DFT results

Crystal & Symmetry & Case & Method & Remark & Isotropic ¹¹⁵In hyperfine coupling a [MHz] & Axial ¹¹⁵In hyperfine coupling b (A∥ = a + 2b) [MHz] \\
\hline
bixbyite In2O3 & Ia-3 & Hg on In's site, charge 0, spin 1/2, on the In site with 6 O at a mean 2.19 Å, about C2 symmetry, nucleus: In with 6 O at 2.13 to 2.23 Å, 2.21 Å from the atom with the most spin, mean of 2 alike & HSE06 & the isotropic part lacks core polarization & -40.7 & 1.13 \\